First-principles data

formula; symmetry; theory; remark; E_mix (ref. ReFe and PtFe, both Pmma) [meV/atom]
orthorhombic Re₃PtFe₄; Fmm2; r2SCAN meta-GGA; doubtful: it includes the strain energy of another functional's geometry; 151.8